ordered Mg0.25Zn0.75Se (P-43m), Hf at the Mg position, an ordered alloy / r²SCAN (remark: the spin is unsure) / unpaired electrons (charge +2) 0.0 / unpaired electrons (charge +1) 1